Calculated properties

hydroxyl-terminated α-Al2O3(0001) at a bridging OH coverage of 15.3 nm⁻², surface O atom (bonded to 2 H and 2 Al; donating an H bond to Cl, donating 2 H bonds to O; level with the adsorbate-free surface's top heavy atom) beside reacted HCl (split into Cl (with no bond to the surface) and H (on O)), adsorbed at an areal density of 0.73/nm² | PBEsol ΔSCF on r2SCAN+rVV10 geometries (remark: its lab check passed, but had no case like this; other products may be lower) | O 1s XPS peak position on a binding-energy scale zeroed at the adsorbate-free surface's vacuum level and calibrated with one measured line: 537.26 eV | XPS chemical shift of O 1s from the substrate component: 2.92 eV
Y3Rh3Ga8 (space group Immm), r2SCAN structure, axes a < b < c | HSE06 + Boltzmann transport with a constant mean free path (remark: the same calculation in r2SCAN missed its lab check; the mean Hall coefficient's sign depends on the scattering that is assumed) | low-field ordinary Hall constant at 295 K for a field applied along the a direction (positive if hole-like): -3.92 ×10⁻¹⁰ m³/C | normal Hall coefficient at 295 K (low field along b, negative for n-type conduction): 2.29 ×10⁻¹⁰ m³/C | initial slope dρ_H/dB of the ordinary Hall resistivity at 295 K for B ∥ c (negative if electron-like): 1.74 ×10⁻¹⁰ m³/C | ordinary ⟨RH⟩ (295 K, B → 0, orientation average): 0.034 ×10⁻¹⁰ m³/C
ZnO, complex formed by a Cu-for-Zn substitution and the Zn vacancy (Cu_Zn–V_Zn), charge -1, spin 1, about Cs symmetry, nucleus: Cu with 4 O at 1.82 to 1.93 Å, part of the defect and with the most spin | HSE06 hybrid DFT (remark: not checked against measurements; rough, as it's sensitive to the k-mesh) | ⁶³Cu quadrupole coupling constant CQ: 69.5 MHz | η_EFG: 0.61
free-standing (100) slab of polar orthorhombic (Pca21) Hf0.5Zr0.5O2 with 6 cation layers, polar axis c, Hf and Zr in alternate planes, 1×2 cell, bare, doped with 1 La for Hf and 1 interstitial H per 51 Å² cell, dopants in the middle layers | r2SCAN+rVV10 (remark: not checked against measurements; its sign can depend on which middle layer the dopants took) | change with doping in E_vac(high) − E_vac(low), with high and low denoting the faces as ranked before doping: -0.19 eV
dissociative electron attachment to gas-phase IrI3 yielding IrI2⁻ + I | PBE0-D3(BJ)//ωB97X-D3(BJ) (remark: not checked against measurements; includes a large, rough spin-orbit shift; a ground state's spin is unsure) | thermodynamic energy threshold E_thr at 0 K: -1.69 eV
AuCu3-type LuGa3, r2SCAN-optimized geometry | LAK | average Fermi velocity: 10.6 ×10⁵ m/s
H-transfer step from adsorbed CCCHCHCC to the Mo(321) surface, CCCHCHCC* → CCCHCCC* + H* | optB88-vdW//rev-vdW-DF2 (remark: the same calculation in rev-vdW-DF2 missed its lab check) | activation energy from the adsorbed reactant: 1.10 eV
the gas-phase dissociative ionization e⁻ + MoCl4(PMe3) → MoCl4⁺ + PMe3 + 2 e⁻ | B2GP-PLYP-D3(BJ)//ωB97X-D3(BJ) (remark: not checked against measurements) | thermodynamic energy threshold E_thr at 0 K: 10.21 eV
gaseous ReCl2, name: rhenium dichloride | ωB97X-D3(BJ) | rhenium–chlorine distance (centre to ligand): 2.288 angstrom | Cl–Re–Cl angle: 180 °
4-layer MoS2 with AbA BcB CbC BcB stacking, stacking order: bottom → top, anions: uppercase | rev-vdW-DF2 with spin-orbit coupling (remark: not checked against measurements) | layer-projected weight of the conduction band minimum (CBM) on layer 1 from the bottom: 21 % | layer-projected weight of the conduction band minimum (CBM) on layer 2 from the bottom: 36 % | layer-projected weight of the conduction band minimum (CBM) on layer 3 from the bottom: 30 % | layer-projected weight of the conduction band minimum (CBM) on layer 4 from the bottom: 14 %
gas-phase dissociation BH2(vinyl) → BH(vinyl) + H | PBE0-D3(BJ)//ωB97X-D3(BJ) (remark: not checked against measurements) | D_0: 4.15 eV
B_Si defect in the topmost plane of the Si-terminated (021) surface of ZrSi2, axes c < a < b | RPBE on rescaled rev-vdW-DF2 geometries (remark: the same calculation in rev-vdW-DF2 missed its lab check on pure metals) | E_form(B_Si) with respect to BH3(g) − 3/2 H2(g) and solid Si: 0.37 eV | energy change on moving the impurity to this site from an equivalent site 5.6 Å below the surface: 0.61 eV